formula; space group; system; theory; result
Cs2MoBr6; Fm-3m; neutral cesium vacancy (VCs), supercell size: 36 atoms, reference: pure elements; PET-OMat-S (machine-learned potential); formation energy 3.79 eV
Co3AgCu; Pm; gold on the copper site (AuCu) (site 2 of 2), 1 in every 8 substituted; GAM; "density of states within about 0.4 eV of the Fermi level 1.062 states/eV per atom; spin polarisation near the Fermi level -74.96 %; net spin moment of the cell 42.84 μB; largest spin moment on one atom 1.883 μB"